Relaxed structures from a DFT study of these cases:
- RuO4 adsorbed on a full inhibitor layer of 2,2,6,6-tetramethyl-3,5-heptanedione (enol) (bound by Hthd → C11H19O2* + ½ H2; 1.7 per nm²) on bare TiN(100)
- the reaction RuO4 → RuO3* + O* at a full inhibitor layer of 2,2,6,6-tetramethyl-3,5-heptanedione (enol) (bound by Hthd → C11H19O2* + ½ H2; 1.7 per nm²) on bare TiN(100)
- the reaction RuO4 → RuO3* + O* at a full inhibitor layer of 2,2,6,6-tetramethyl-3,5-heptanedione (enol) (bound by Hthd → C11H19O2* + ½ H2; 1.7 per nm²), less one molecule per cell, on bare TiN(100)

They can include metastable forms and reference structures, such as a clean host or a free molecule. Learned potentials proposed many of the starting structures, and made any amorphous part.

A slab (C33H57N80O10RuTi80), relaxed in r2SCAN+rVV10 with the first 80 atoms held:
261
Lattice="13.3585 0 0 0 13.3585 0 0 0 25" pbc="T T F"
N 0 0 6
N 6.679 0 6
Ti 4.676 0.668 6
Ti 11.355 0.668 6
N 2.672 1.336 6
N 9.351 1.336 6
Ti 0.668 2.004 6
Ti 7.347 2.004 6
N 5.343 2.672 6
N 12.023 2.672 6
Ti 3.34 3.34 6
Ti 10.019 3.34 6
N 1.336 4.008 6
N 8.015 4.008 6
Ti 6.011 4.676 6
Ti 12.691 4.676 6
N 4.008 5.343 6
N 10.687 5.343 6
Ti 2.004 6.011 6
Ti 8.683 6.011 6
N 0 6.679 6
N 6.679 6.679 6
Ti 4.676 7.347 6
Ti 11.355 7.347 6
N 2.672 8.015 6
N 9.351 8.015 6
Ti 0.668 8.683 6
Ti 7.347 8.683 6
N 5.343 9.351 6
N 12.023 9.351 6
Ti 3.34 10.019 6
Ti 10.019 10.019 6
N 1.336 10.687 6
N 8.015 10.687 6
Ti 6.011 11.355 6
Ti 12.691 11.355 6
N 4.008 12.023 6
N 10.687 12.023 6
Ti 2.004 12.691 6
Ti 8.683 12.691 6
Ti 0 0 8.112
Ti 6.679 0 8.112
N 4.676 0.668 8.112
N 11.355 0.668 8.112
Ti 2.672 1.336 8.112
Ti 9.351 1.336 8.112
N 0.668 2.004 8.112
N 7.347 2.004 8.112
Ti 5.343 2.672 8.112
Ti 12.023 2.672 8.112
N 3.34 3.34 8.112
N 10.019 3.34 8.112
Ti 1.336 4.008 8.112
Ti 8.015 4.008 8.112
N 6.011 4.676 8.112
N 12.691 4.676 8.112
Ti 4.008 5.343 8.112
Ti 10.687 5.343 8.112
N 2.004 6.011 8.112
N 8.683 6.011 8.112
Ti 0 6.679 8.112
Ti 6.679 6.679 8.112
N 4.676 7.347 8.112
N 11.355 7.347 8.112
Ti 2.672 8.015 8.112
Ti 9.351 8.015 8.112
N 0.668 8.683 8.112
N 7.347 8.683 8.112
Ti 5.343 9.351 8.112
Ti 12.023 9.351 8.112
N 3.34 10.019 8.112
N 10.019 10.019 8.112
Ti 1.336 10.687 8.112
Ti 8.015 10.687 8.112
N 6.011 11.355 8.112
N 12.691 11.355 8.112
Ti 4.008 12.023 8.112
Ti 10.687 12.023 8.112
N 2.004 12.691 8.112
N 8.683 12.691 8.112
Ti 4.709 0.673 10.22
Ti 11.38 0.689 10.228
N 2.673 1.343 10.236
Ti 0.638 2.002 10.228
Ti 7.327 2.023 10.239
Ti 3.364 3.332 10.238
Ti 10.01 3.372 10.249
N 8.019 4.007 10.24
Ti 6.055 4.678 10.239
Ti 12.664 4.678 10.244
N 4.011 5.337 10.25
N 10.686 5.345 10.242
Ti 1.981 6.02 10.217
N 6.684 6.673 10.231
Ti 4.713 7.322 10.211
N 2.674 8.009 10.241
N 9.355 8.011 10.234
Ti 7.365 8.641 10.211
Ti 0.633 8.671 10.214
N 5.349 9.349 10.234
Ti 3.332 10.012 10.217
Ti 10.032 9.976 10.217
N 1.334 10.683 10.229
N 8.021 10.68 10.237
Ti 6.021 11.37 10.204
Ti 12.693 11.362 10.221
N 4.005 12.026 10.226
N 10.68 12.021 10.245
Ti 1.987 12.709 10.202
Ti 8.664 12.705 10.231
N 6.685 0.009 10.264
N 13.357 0.001 10.252
N 9.352 1.344 10.256
N 5.344 2.679 10.275
N 12.012 2.679 10.282
N 1.33 4.007 10.253
Ti 8.682 6.024 10.296
N 13.35 6.675 10.272
Ti 11.338 7.331 10.256
N 12.021 9.348 10.264
Ti 2.673 1.338 12.223
Ti 1.332 4.01 12.243
Ti 4.001 5.33 12.238
Ti 2.671 8.023 12.221
Ti 5.324 9.357 12.21
Ti 1.349 10.688 12.216
Ti 8.001 10.713 12.22
Ti 4.013 12.012 12.2
Ti 10.696 12.026 12.231
N 4.648 0.646 12.31
N 11.338 0.641 12.321
Ti 9.341 1.307 12.253
N 0.685 2.014 12.329
N 7.358 2.002 12.332
N 10.023 3.319 12.304
N 5.978 4.68 12.309
N 2.025 6.01 12.347
N 8.69 5.998 12.294
N 4.658 7.357 12.346
N 11.373 7.37 12.278
N 0.696 8.704 12.31
N 7.323 8.725 12.284
N 10.012 10.042 12.315
N 5.999 11.332 12.312
N 12.695 11.355 12.318
N 2.028 12.678 12.294
N 3.324 3.342 12.375
N 12.705 4.668 12.363
Ti 0.038 6.713 12.44
Ti 12.051 9.367 12.427
N 3.34 10.019 12.388
N 8.695 12.676 12.367
Ti 0.012 13.346 12.392
Ti 6.669 13.343 12.421
Ti 5.319 2.639 12.453
Ti 12.015 2.613 12.467
Ti 7.98 3.961 12.65
Ti 10.767 5.338 12.648
Ti 6.646 6.725 12.683
Ti 9.351 8.074 12.653
O 0.141 0.009 14.312
Ru 8.616 6.205 14.264
O 5.376 2.496 14.413
O 8.018 4.228 14.367
O 10.563 5.523 14.359
O 0.044 6.844 14.373
O 6.695 6.82 14.437
O 9.277 8.109 14.409
O 12.083 9.361 14.374
O 6.565 13.287 14.37
H 2.787 0.317 14.466
H 9.396 2.282 14.487
O 11.872 2.345 14.45
H 6.464 10.718 14.692
H 10.097 10.839 14.749
H 1.379 4.769 14.835
H 2.224 11.532 14.774
H 5.456 4.961 14.925
H 9.466 0.576 15.088
H 8.09 11.29 15.096
H 11.543 11.809 15.13
H 3.763 4.459 15.22
C 9.349 1.631 15.364
H 13.123 4.266 15.374
C 0.316 0.308 15.538
C 2.698 0.573 15.527
C 7.139 10.957 15.516
H 2.497 1.644 15.62
C 11.758 1.85 15.616
C 13.229 6.958 15.626
C 11.963 9.111 15.613
C 10.701 11.255 15.558
C 6.353 13.344 15.62
C 5.533 2.354 15.663
C 0.738 4.622 15.713
C 4.721 4.714 15.689
H 0.772 11.1 15.664
C 1.732 11.61 15.748
H 8.36 1.768 15.799
H 2.527 6.723 15.818
H 10.415 4.195 15.859
H 4.49 11.415 15.948
H 3.657 0.367 15.995
H 7.32 10.041 16.08
H 10.088 11.952 16.13
C 12.779 1.103 16.233
C 12.519 7.992 16.235
C 1.573 13.091 16.158
C 5.948 1.154 16.268
H 1.196 3.855 16.341
H 4.581 5.603 16.303
C 10.442 2.069 16.352
H 9.361 8.948 16.376
C 6.52 12.033 16.408
H 7.277 4.238 16.494
C 0.606 5.936 16.489
C 11.187 10.125 16.465
H 2.341 11.066 16.471
C 5.224 3.564 16.555
C 10.289 3.545 16.723
C 1.994 6.541 16.755
C 5.128 11.545 16.825
H 9.298 3.713 17.149
C 9.996 9.415 17.127
H 3.22 2.953 17.18
C 6.526 3.998 17.246
H 12.873 11.317 17.177
H 12.781 1.047 17.31
H 5.916 1.128 17.348
H 1.907 7.486 17.295
H 12.396 7.93 17.304
H 5.21 10.577 17.327
H 2.591 5.85 17.354
H 8.378 12.582 17.405
H 10.505 0.183 17.466
H 11.03 3.802 17.482
H 4.643 12.247 17.506
C 10.323 1.245 17.635
C 4.179 3.219 17.626
C 12.062 10.715 17.58
H 12.21 5.465 17.687
H 9.42 10.148 17.697
C 7.376 12.238 17.661
C 1.627 13.262 17.675
C 13.268 5.68 17.828
H 10.338 8.646 17.822
H 6.915 3.212 17.898
H 6.335 4.885 17.855
H 1.572 0.957 17.954
H 9.314 1.365 18.035
H 2.572 12.868 18.053
H 12.49 9.939 18.217
H 7.465 11.29 18.197
H 11.447 11.364 18.21
H 0.817 12.73 18.178
H 4.495 2.397 18.27
H 4.023 4.094 18.262
H 0.374 4.822 18.321
H 6.934 12.964 18.345
H 11.019 1.592 18.402
H 0.003 6.532 18.503

A slab (C33H57N80O10RuTi80), relaxed in r2SCAN+rVV10 with the first 80 atoms held:
261
Lattice="13.3585 0 0 0 13.3585 0 0 0 25" pbc="T T F"
N 0 0 6
N 6.679 0 6
Ti 4.676 0.668 6
Ti 11.355 0.668 6
N 2.672 1.336 6
N 9.351 1.336 6
Ti 0.668 2.004 6
Ti 7.347 2.004 6
N 5.343 2.672 6
N 12.023 2.672 6
Ti 3.34 3.34 6
Ti 10.019 3.34 6
N 1.336 4.008 6
N 8.015 4.008 6
Ti 6.011 4.676 6
Ti 12.691 4.676 6
N 4.008 5.343 6
N 10.687 5.343 6
Ti 2.004 6.011 6
Ti 8.683 6.011 6
N 0 6.679 6
N 6.679 6.679 6
Ti 4.676 7.347 6
Ti 11.355 7.347 6
N 2.672 8.015 6
N 9.351 8.015 6
Ti 0.668 8.683 6
Ti 7.347 8.683 6
N 5.343 9.351 6
N 12.023 9.351 6
Ti 3.34 10.019 6
Ti 10.019 10.019 6
N 1.336 10.687 6
N 8.015 10.687 6
Ti 6.011 11.355 6
Ti 12.691 11.355 6
N 4.008 12.023 6
N 10.687 12.023 6
Ti 2.004 12.691 6
Ti 8.683 12.691 6
Ti 0 0 8.112
Ti 6.679 0 8.112
N 4.676 0.668 8.112
N 11.355 0.668 8.112
Ti 2.672 1.336 8.112
Ti 9.351 1.336 8.112
N 0.668 2.004 8.112
N 7.347 2.004 8.112
Ti 5.343 2.672 8.112
Ti 12.023 2.672 8.112
N 3.34 3.34 8.112
N 10.019 3.34 8.112
Ti 1.336 4.008 8.112
Ti 8.015 4.008 8.112
N 6.011 4.676 8.112
N 12.691 4.676 8.112
Ti 4.008 5.343 8.112
Ti 10.687 5.343 8.112
N 2.004 6.011 8.112
N 8.683 6.011 8.112
Ti 0 6.679 8.112
Ti 6.679 6.679 8.112
N 4.676 7.347 8.112
N 11.355 7.347 8.112
Ti 2.672 8.015 8.112
Ti 9.351 8.015 8.112
N 0.668 8.683 8.112
N 7.347 8.683 8.112
Ti 5.343 9.351 8.112
Ti 12.023 9.351 8.112
N 3.34 10.019 8.112
N 10.019 10.019 8.112
Ti 1.336 10.687 8.112
Ti 8.015 10.687 8.112
N 6.011 11.355 8.112
N 12.691 11.355 8.112
Ti 4.008 12.023 8.112
Ti 10.687 12.023 8.112
N 2.004 12.691 8.112
N 8.683 12.691 8.112
Ti 4.712 0.668 10.223
Ti 11.386 0.678 10.221
N 2.673 1.336 10.235
N 9.35 1.334 10.238
Ti 0.634 2 10.222
Ti 7.313 1.989 10.218
Ti 3.358 3.325 10.228
Ti 10.039 3.325 10.215
N 1.339 4.006 10.242
N 8.022 4.011 10.239
Ti 6.01 4.68 10.208
Ti 12.694 4.685 10.237
N 4.001 5.35 10.241
N 10.681 5.35 10.246
Ti 1.986 6.025 10.223
Ti 8.677 6.07 10.21
N 6.681 6.674 10.244
Ti 4.715 7.365 10.214
N 2.671 8.015 10.246
Ti 0.629 8.673 10.229
Ti 7.331 8.67 10.242
Ti 3.374 10.001 10.224
Ti 10.028 9.964 10.228
N 1.342 10.679 10.247
N 8.023 10.683 10.244
Ti 6.008 11.336 10.23
Ti 12.688 11.355 10.241
N 4.006 12.022 10.239
Ti 1.988 12.701 10.215
Ti 8.663 12.703 10.236
N 5.342 2.676 10.26
N 12.022 2.68 10.259
N 13.349 6.679 10.275
Ti 11.352 7.368 10.251
N 9.349 8.018 10.255
N 5.347 9.352 10.25
N 12.021 9.356 10.276
N 10.68 12.017 10.252
N 6.681 13.348 10.268
N 0.002 13.353 10.26
Ti 2.682 1.343 12.222
Ti 9.343 1.325 12.225
Ti 1.327 4.012 12.233
Ti 8.017 3.998 12.204
Ti 3.996 5.325 12.228
Ti 10.688 5.345 12.227
Ti 2.677 8.018 12.225
Ti 1.324 10.695 12.229
Ti 8.019 10.723 12.231
Ti 4.018 12.003 12.218
Ti 10.708 12.027 12.239
N 4.65 0.658 12.312
N 11.337 0.652 12.317
N 0.69 2.021 12.308
N 7.369 2.015 12.319
N 10 3.347 12.329
N 6.016 4.676 12.303
N 12.687 4.678 12.345
N 8.704 5.983 12.299
N 4.646 7.336 12.297
N 11.32 7.343 12.344
N 0.691 8.694 12.33
N 7.348 8.695 12.257
N 10.006 10.037 12.338
N 6.012 11.349 12.327
N 12.697 11.359 12.349
N 2.027 12.681 12.318
Ti 0.013 0.012 12.411
Ti 6.666 0.026 12.44
Ti 5.339 2.671 12.414
Ti 12.017 2.663 12.411
N 3.323 3.345 12.361
N 2.019 6.01 12.354
Ti 0.011 6.682 12.442
Ti 12.016 9.344 12.447
N 3.348 10.014 12.385
N 8.695 12.688 12.372
Ti 6.671 6.628 12.525
Ti 9.32 8.03 12.693
Ti 5.359 9.335 12.672
O 6.722 6.703 14.293
O 6.524 0.139 14.386
O 0.129 0.168 14.353
O 11.966 2.525 14.352
O 5.414 2.674 14.373
O 0.002 6.738 14.397
O 8.952 8.15 14.433
O 5.673 9.194 14.42
O 12.062 9.326 14.421
H 2.812 0.73 14.551
H 5.169 5.083 14.609
H 9.348 2.166 14.688
H 2.185 11.894 14.708
H 10.215 4.342 14.82
H 1.651 4.909 14.821
H 7.232 11.141 14.775
H 10.444 11.134 14.977
Ru 7.181 8.285 15.255
H 12.023 11.861 15.315
H 8.597 12.159 15.272
H 0.137 4.223 15.425
H 3.644 4.544 15.366
C 6.469 0.288 15.648
C 0.323 0.536 15.555
C 2.726 0.884 15.633
C 11.877 2.226 15.584
C 5.642 2.633 15.62
C 4.652 4.916 15.552
C 7.764 11.558 15.634
C 1.073 4.695 15.726
C 0.003 6.948 15.65
C 12.147 9.141 15.672
H 5.014 11.405 15.738
C 1.852 11.911 15.749
H 2.554 1.945 15.827
C 9.477 1.986 15.762
H 7.385 4.678 15.766
H 0.953 11.296 15.81
C 11.14 11.414 15.773
H 9.629 0.916 15.925
C 10.467 4.279 15.883
H 2.655 6.99 15.878
H 11.364 4.877 16.048
H 3.687 0.602 16.064
H 4.596 5.878 16.057
C 1.598 0.002 16.196
C 12.804 1.396 16.228
H 8.151 10.736 16.23
C 6.096 1.48 16.271
H 8.55 2.281 16.252
C 10.663 2.812 16.291
H 1.635 3.987 16.338
C 12.76 8.037 16.271
C 5.441 3.93 16.406
H 9.65 4.729 16.448
H 9.594 9.163 16.384
H 2.629 11.45 16.36
H 10.661 12.161 16.408
C 0.822 5.982 16.51
C 6.807 12.406 16.467
C 11.501 10.18 16.596
C 6.831 4.521 16.694
C 5.497 11.632 16.691
C 2.141 6.717 16.802
O 7.174 8.4 16.923
H 6.727 5.497 17.175
C 10.241 9.524 17.178
H 5.71 10.681 17.184
H 12.848 1.425 17.305
H 6.178 1.521 17.346
H 12.798 8.049 17.349
H 4.81 12.208 17.317
H 7.406 3.866 17.352
H 2.804 6.077 17.386
H 1.951 7.63 17.369
H 0.032 10.906 17.454
H 3.732 3.226 17.568
C 1.605 0.123 17.72
C 4.707 3.692 17.73
H 12.5 5.263 17.717
H 8.351 13.322 17.712
C 10.722 2.676 17.811
C 0.155 5.642 17.848
H 10.503 8.671 17.808
H 9.694 10.244 17.792
C 12.402 10.582 17.772
C 7.443 12.723 17.822
H 1.543 1.167 18.035
H 10.77 1.629 18.116
H 2.539 13.073 18.112
H 11.585 3.196 18.231
H 4.55 4.651 18.23
H 0.778 12.935 18.176
H 9.822 3.111 18.251
H 11.929 11.408 18.31
H 7.708 11.786 18.315
H 5.277 3.06 18.413
H 0.744 4.873 18.355
H 0.109 6.504 18.514
H 12.529 9.764 18.484
H 6.758 13.255 18.485

A slab (C33H57N80O10RuTi80), relaxed in r2SCAN+rVV10 with the first 80 atoms held:
261
Lattice="13.3585 0 0 0 13.3585 0 0 0 25" pbc="T T F"
N 0 0 6
N 6.679 0 6
Ti 4.676 0.668 6
Ti 11.355 0.668 6
N 2.672 1.336 6
N 9.351 1.336 6
Ti 0.668 2.004 6
Ti 7.347 2.004 6
N 5.343 2.672 6
N 12.023 2.672 6
Ti 3.34 3.34 6
Ti 10.019 3.34 6
N 1.336 4.008 6
N 8.015 4.008 6
Ti 6.011 4.676 6
Ti 12.691 4.676 6
N 4.008 5.343 6
N 10.687 5.343 6
Ti 2.004 6.011 6
Ti 8.683 6.011 6
N 0 6.679 6
N 6.679 6.679 6
Ti 4.676 7.347 6
Ti 11.355 7.347 6
N 2.672 8.015 6
N 9.351 8.015 6
Ti 0.668 8.683 6
Ti 7.347 8.683 6
N 5.343 9.351 6
N 12.023 9.351 6
Ti 3.34 10.019 6
Ti 10.019 10.019 6
N 1.336 10.687 6
N 8.015 10.687 6
Ti 6.011 11.355 6
Ti 12.691 11.355 6
N 4.008 12.023 6
N 10.687 12.023 6
Ti 2.004 12.691 6
Ti 8.683 12.691 6
Ti 0 0 8.112
Ti 6.679 0 8.112
N 4.676 0.668 8.112
N 11.355 0.668 8.112
Ti 2.672 1.336 8.112
Ti 9.351 1.336 8.112
N 0.668 2.004 8.112
N 7.347 2.004 8.112
Ti 5.343 2.672 8.112
Ti 12.023 2.672 8.112
N 3.34 3.34 8.112
N 10.019 3.34 8.112
Ti 1.336 4.008 8.112
Ti 8.015 4.008 8.112
N 6.011 4.676 8.112
N 12.691 4.676 8.112
Ti 4.008 5.343 8.112
Ti 10.687 5.343 8.112
N 2.004 6.011 8.112
N 8.683 6.011 8.112
Ti 0 6.679 8.112
Ti 6.679 6.679 8.112
N 4.676 7.347 8.112
N 11.355 7.347 8.112
Ti 2.672 8.015 8.112
Ti 9.351 8.015 8.112
N 0.668 8.683 8.112
N 7.347 8.683 8.112
Ti 5.343 9.351 8.112
Ti 12.023 9.351 8.112
N 3.34 10.019 8.112
N 10.019 10.019 8.112
Ti 1.336 10.687 8.112
Ti 8.015 10.687 8.112
N 6.011 11.355 8.112
N 12.691 11.355 8.112
Ti 4.008 12.023 8.112
Ti 10.687 12.023 8.112
N 2.004 12.691 8.112
N 8.683 12.691 8.112
Ti 4.71 0.689 10.224
Ti 11.388 0.673 10.222
N 2.678 1.349 10.246
N 9.348 1.336 10.237
Ti 0.641 1.993 10.222
Ti 7.306 2.004 10.232
Ti 10.04 3.325 10.212
Ti 3.377 3.35 10.238
N 8.009 4.007 10.249
Ti 5.981 4.7 10.242
Ti 12.69 4.678 10.233
N 4.003 5.341 10.244
N 10.679 5.349 10.243
Ti 2.031 6.049 10.235
Ti 8.654 6.024 10.216
N 6.678 6.676 10.233
Ti 11.385 7.356 10.218
N 2.669 8.013 10.231
N 9.348 8.018 10.243
Ti 0.662 8.661 10.232
Ti 7.291 8.668 10.213
N 5.339 9.349 10.228
Ti 3.361 9.958 10.203
Ti 10.037 10.008 10.217
N 1.342 10.683 10.24
N 8.02 10.68 10.24
Ti 6.011 11.346 10.214
Ti 12.684 11.351 10.231
N 4.001 12.022 10.238
N 10.682 12.025 10.238
Ti 1.986 12.709 10.214
Ti 8.664 12.706 10.223
N 5.345 2.682 10.292
N 12.024 2.676 10.257
N 1.344 4.011 10.254
N 0.007 6.671 10.271
Ti 4.681 7.339 10.291
N 12.029 9.352 10.269
N 0.002 13.353 10.258
N 6.68 13.354 10.258
Ti 2.68 1.333 12.234
Ti 9.344 1.326 12.222
Ti 1.304 4.002 12.238
Ti 8.018 4.004 12.224
Ti 10.696 5.333 12.225
Ti 9.37 8.029 12.219
Ti 1.323 10.707 12.217
Ti 8.019 10.701 12.229
Ti 4.01 12.03 12.202
Ti 10.698 12.014 12.229
N 11.334 0.649 12.311
N 4.661 0.656 12.334
N 0.688 2.016 12.313
N 7.375 2.01 12.344
N 10.002 3.344 12.326
N 6.04 4.658 12.328
N 12.687 4.669 12.345
N 1.982 5.991 12.297
N 4.683 7.33 12.287
N 11.332 7.335 12.323
N 0.67 8.699 12.305
N 7.379 8.712 12.294
N 10.002 10.023 12.348
N 3.317 10.06 12.281
N 6.005 11.351 12.29
N 12.693 11.355 12.344
N 2.022 12.68 12.322
N 8.705 12.683 12.347
Ti 0.007 0.013 12.413
Ti 12.012 2.66 12.408
N 3.327 3.33 12.385
N 8.695 6.01 12.365
Ti 13.333 6.673 12.436
Ti 12.018 9.346 12.44
Ti 6.686 13.355 12.407
Ti 5.38 2.628 12.52
Ti 3.982 5.273 12.64
Ti 5.327 9.393 12.635
Ti 6.752 6.693 12.664
Ti 2.626 8.046 12.659
O 11.948 2.52 14.346
Ru 4.624 7.54 14.254
O 6.651 13.236 14.34
O 0.091 0.16 14.354
O 4.017 5.564 14.353
O 13.351 6.715 14.395
O 6.591 6.911 14.374
O 2.686 8.116 14.41
O 12.042 9.27 14.383
O 5.244 9.438 14.398
H 2.751 0.432 14.505
O 5.534 2.537 14.533
H 6.951 10.834 14.548
H 9.311 2.048 14.735
H 10.014 4.262 14.767
H 1.774 11.675 14.804
H 1.836 4.878 14.949
H 10.558 11.161 14.856
H 6.059 4.88 15.164
H 8.516 11.358 15.247
H 0.174 4.315 15.277
C 7.516 10.983 15.467
H 12.022 11.891 15.52
C 0.272 0.513 15.563
C 2.687 0.716 15.562
H 2.561 1.799 15.641
C 11.846 2.225 15.577
C 0.169 7.011 15.614
C 12.246 9.155 15.634
C 6.507 13.257 15.598
C 1.093 4.69 15.73
C 9.45 1.96 15.819
C 5.795 2.294 15.761
C 10.414 4.27 15.785
H 11.341 4.844 15.77
H 9.625 9.002 15.806
C 11.103 11.368 15.781
H 7.59 10.008 15.944
H 4.798 11.172 15.864
C 1.676 11.814 15.883
H 3.639 0.445 16.021
H 3.795 4.097 16.004
H 7.534 4.407 16.02
H 9.602 0.908 16.069
C 6.47 4.633 16.134
C 12.756 1.382 16.228
C 13.047 8.181 16.216
H 0.821 11.226 16.217
C 1.525 13.304 16.217
C 6.122 1.04 16.287
H 8.524 2.294 16.288
C 10.636 2.828 16.275
H 2.921 6.557 16.29
H 1.487 3.917 16.393
H 9.695 4.786 16.423
H 2.572 11.405 16.352
C 6.766 11.961 16.367
H 10.493 12.028 16.401
C 0.841 5.974 16.521
C 11.396 10.063 16.523
C 5.724 3.457 16.754
H 6.384 5.52 16.766
C 10.103 9.259 16.753
C 5.394 11.385 16.751
C 4.249 3.813 16.95
C 2.159 6.547 17.066
H 12.792 1.412 17.306
H 10.324 8.334 17.289
H 13.198 8.26 17.28
H 9.398 9.845 17.345
H 5.528 10.436 17.278
H 6.155 0.973 17.361
H 3.703 2.977 17.397
H 12.272 5.444 17.444
H 2.023 7.565 17.434
H 4.857 12.077 17.406
H 8.526 12.699 17.438
H 4.18 4.666 17.628
C 7.575 12.204 17.648
C 1.57 0.161 17.727
C 13.298 5.668 17.733
C 10.727 2.775 17.799
H 13.001 10.826 17.806
H 2.5 5.924 17.896
C 12.012 10.375 17.889
H 1.549 1.223 17.981
H 7.356 2.797 18.068
C 6.326 3.157 18.13
H 7.787 11.244 18.123
H 2.497 13.1 18.126
H 10.775 1.745 18.159
H 9.838 3.237 18.233
H 11.602 3.312 18.171
H 0.734 13.027 18.23
H 0.345 4.803 18.264
H 13.272 6.502 18.436
H 11.364 11.08 18.417
H 7.031 12.809 18.374
H 12.094 9.484 18.513
H 5.741 2.429 18.698
H 6.332 4.084 18.708
